Computed values

Compound & Space group & System & Theory & Remark & Result \\
\hline
trigonal GaBP$_2$(11-20) surface & P3m1 & 8.7 Å thin film & LDA & - & ionization potential 5.4 eV \\
Sc4Pt2AgZn & R-3m & (11-20) surface, 11.6 Å film & optPBE-vdW & - & work function 3.9 eV \\
tetragonal KLi$_2$SbSe$_4$(100) surface & I-42m & 7.0 Å thin film & r2SCAN & - & electron affinity 4.0 eV \\
monoclinic La$_4$GeBiTe$_2$ & P2/m & - & r²SCAN+SOC & - & density of states within about 0.4 eV of the Fermi level 0.340 states/eV per atom \\
2H-TaS$_2$ & - & La substitutional on Ta, site fraction 1/8 & r²SCAN+D3(BJ) & - & lattice constant a 3.416 Å; lattice constant c 12.13 Å; mean distance from the doped site to its 6 nearest neighbours 2.715 Å; change in volume per atom 6.227 % \\
tetragonal SrLaSi$_4$ (strontium lanthanum silicide) & I-4m2 & (100) surface plane, 4.4 Å thin film & r²SCAN+SOC & doubtful: it includes the strain energy of another functional's geometry & surface energy 1.0 J/m² \\
TiNb2Cu12 & I4/m & - & PBEsol & - & energy of formation 0.0 eV per atom \\
NiAu5In4 & C2/m & (110) surface, 11.8 Å film & r2SCAN & - & work function 4.3 eV \\
tetragonal GaSn$_2$Sb (gallium tin antimonide) & I-42d & Cd substitutional on Ga, site fraction 1/8 & rev-vdW-DF2 & doubtful: it includes the strain energy of another functional's geometry & substitution energy 0.6 eV \\
SrPtZn & P-62m & (10-10) surface, 6.3 Å film & PBEsol & - & density of states within about 0.2 eV of the Fermi level 0.331 states/eV per atom \\
monoclinic NbVO$_5$ (niobium vanadium oxide) & C2/m & Sn substitutional on Nb, site fraction 1/6 & HSE06+D3(BJ) & - & computed widest gap near the Fermi level 3.312 eV; computed gap between filled and empty levels 3.312 eV; net spin moment of the cell 1 μB; largest spin moment on one atom 0.550 μB \\
orthorhombic IrAgGe$_2$ (iridium silver germanide) & Pmn2$_1$ & (100) surface plane, 7.4 Å thin film & MACE-MPA-0 (machine-learned potential) & - & surface energy 0.7 J/m² \\
cubic LiBC$_4$N$_4$ & P-43m & Zn substitutional on B, site fraction 1/4 & r²SCAN+rVV10 & - & net spin moment of the cell 1 μB; largest spin moment on one atom 0.108 μB \\
rhombohedral CsO$_3$Cl(11-20) surface & R3m & 6.3 Å thin film & SevenNet-0 (machine-learned potential) & - & surface energy 0.1 J/m² \\
Ta2W3Mo2 & R-3m & - & PET-OMat-S (machine-learned potential) & - & elastic constant C44 112.3 GPa; Poisson's ratio (Hill average) 0.321; longitudinal speed of sound in a polycrystal 4.964 km/s; transverse speed of sound in a polycrystal 2.549 km/s; elastic Debye temperature 333.6 K \\
ZrPt4Hg3Au & Fmm2 & - & r2SCAN & - & density of states within about 0.4 eV of the Fermi level 0.513 states/eV per atom \\
cubic NbCo$_2$Cu intermetallic & Fm-3m & Au substitutional on Cu, site fraction 1/8 & HSE12s & - & density of states within about 0.4 eV of the Fermi level 0.222 states/eV per atom \\
hexagonal PdZn$_5$ intermetallic & P-62m & neutral Zn-site vacancy (next to 2 Pd and 10 Zn), simulation box of 36 atoms & PBEsol & - & density of states within about 0.4 eV of the Fermi level 0.275 states/eV per atom \\
orthorhombic ZrIrGa$_2$ intermetallic & Cmcm & (110) surface plane, 7.7 Å thin film & HSE12s & - & work function 3.5 eV \\
rhombohedral Ba$_4$Ag$_2$Ga intermetallic & R-3m & neutral Ga-site vacancy, simulation box of 28 atoms & r²SCAN+SOC & - & density of states within about 0.4 eV of the Fermi level 0.769 states/eV per atom \\
triclinic CaNb$_3$O$_8$ (calcium niobium oxide) & P1 & Ti substitutional on Nb (site 3 of 3), site fraction 1/9 & PET-OMat-S (machine-learned potential) & - & substitution energy -2.0 eV \\
orthorhombic Nb$_8$Pd intermetallic & Fmmm & (001) surface plane, 20.6 Å thin film & OFR2 & - & computed band gap 0.0 eV \\
trigonal LaSc$_2$NO$_2$(11-20) surface & P-3m1 & 6.4 Å thin film & r2SCAN & - & surface energy 1.9 J/m² \\
trigonal PdNiSn$_2$ intermetallic & P-3m1 & (10-10) surface plane, 13.9 Å thin film & PBEsol & - & work function 4.2 eV \\